First-principles data

H-terminated Si(110) with an additional 3.2 H per nm², recoil ejection of SiH3 from the surface, whole SiH3 group kicked along the outward surface normal, 1 Si–Si bond to the surface, group's Si atom 0.91 Å below the topmost atom, 1.25 nm² cell, 0 K / r2SCAN (remark: Bader's method divides the host's own bonds unreliably) / atoms-in-molecules (AIM) charge on the kicked Si before the impulse 1.93 e / mean Bader charge on the bonded Si neighbors before the kick 0.00 e
InP, gallium replacing phosphorus (GaP), charge +3, spin 1/2, about Cs symmetry, nucleus: P with 4 In at 2.51 to 2.58 Å, 4.52 Å from the atom with the most spin, mean of 2 alike / DD-PBE0 on HSE06 geometries (remark: this charge is never the stable one) / net spin within the atom's Voronoi cell 0.045 electrons
MgZnO2 (Pmc21) with Si on 3.12% of the Mg sites (6.6×10²⁰ cm⁻³), ordered alloy, periodic array of neutral dopants, at the undoped r2SCAN lattice, no spin-orbit coupling / TASK on r2SCAN geometries (remark: the same calculation in HSE06 missed its lab check) / Burstein–Moss shift ΔE_BM (undoped host, rigid bands, same electron concentration) 1.032 eV / rigid-band electron optical effective mass of the undoped host at equal carrier density 0.515 m₀ / bare plasma frequency ω_p of the pristine host under rigid-band n-type doping to the same carrier density 1.88 eV
vacant O site near the interface of orthorhombic-phase Hf0.5Zr0.5O2(100) on amorphous Al2O3, 0.1 Å into the amorphous Al2O3 from interface 2, at a site bonded to 2 Al + 1 Hf + 1 Zr, Fermi level at the VBM of orthorhombic Hf0.5Zr0.5O2, against O2 molecules / r2SCAN (remark: one site in one model; a broken-symmetry spin state; not checked against measurements) / formation energy of the defect with charge q = -2 14.67 eV
(0001) surface of β-Si3N4 covered with NH2 (6.0 nm⁻²) and NH (6.0 nm⁻²), reaction N-H* + YCp3 → N-Y(C5H5)2* + CpH (first ligand exchange), 1.50 nm² supercell / RPBE//r2SCAN+rVV10 (remark: r2SCAN+rVV10 missed its lab check on barriers) / transition-state energy above the adsorbed reactants 1.76 eV / transition-state energy relative to the separated reactants 2.60 eV / reverse barrier from the adsorbed products 1.00 eV / overall kinetic barrier (largest E_later − E_earlier over all pairs of states, counting desorption) 2.60 eV
Nb adatom on Ag(100) / PBEsol (remark: the same calculation in r2SCAN+rVV10 missed its lab check on barriers) / E_a for hopping along the fast-diffusion direction 0.728 eV / adatom–surface atom exchange barrier, E_ex 0.508 eV
hydroxylated m-ZrO2(-111) at a bridging OH coverage of 4.5 nm⁻², intact adsorbed SiH2I2, areal coverage of 0.75 per square nanometer / r2SCAN on r2SCAN+rVV10 geometries (remark: at best metastable, as a reacted form is lower; a bond of the surface opens) / adsorbate-induced vacuum level shift relative to the adsorbate-free surface 1.29 eV
Mo (Im-3m), randomly placed As atoms on Mo sites, 3.0 defects per 100 lattice sites, static lattice, directionally averaged / r2SCAN + Kubo-Greenwood on PBEsol geometries / electrical resistivity in the T → 0 limit 24.5 μΩ-cm / specific residual resistivity of the defects ρ_0/c 8.2 μΩ cm per % of sites